{"compound": "clean Mo(110) vs. GaN(0001) with 75% of the top-layer Ga atoms capped by OH and the other 25% by H2O", "system": "initial uptake of MoCl5 with no inhibitor, p_precursor = 10 Pa", "method": "transition-state theory on rev-vdW-DF2//r2SCAN+rVV10 (no better than guessing on published processes)", "remark": "this method missed its lab check on sticking probabilities; first steps on ideal surfaces, not a film's selectivity; the limits are for a further step that takes 1 s or no time; the slab has a lower form; this approach missed its lab check on selectivity; uptake on GaN is rough; uptake on Mo(110) may be too high", "lower limit of log10 of the uptake rate on Mo(110) over that on GaN (250 °C)": 0.0, "upper limit of log10 of the uptake rate on Mo(110) over that on GaN (250 °C)": 2.1}